Calculated properties

Compound, Functional, Remark, "Adatom adsorption energy at the lower step edge, referenced to the isolated atom (negative if bound) [eV]"
single Cu adatom at a close-packed step on Cu(100) with In in every other edge site, RPBE, "the same calculation in r2SCAN+rVV10 missed its lab check on metal adatoms; the adatom is metastable, as it's lower once it enters or rearranges the surface; the added element's arrangement is assumed", -2.871
single Al atom adsorbed at a close-packed step of Mo(110), RPBE, the same calculation in r2SCAN+rVV10 missed its lab check on metal adatoms, -4.246
"one Mo adatom at the A step of Ir(111), the step with a square microfacet", PBEsol, the same calculation in r2SCAN+rVV10 missed its lab check on metal adatoms, -7.492
single Mo atom adsorbed at the B step edge (triangular microfacet) of Rh(111), PBEsol, "the same calculation in r2SCAN+rVV10 missed its lab check on metal adatoms; the adatom is metastable, as it's lower once it enters or rearranges the surface", -6.625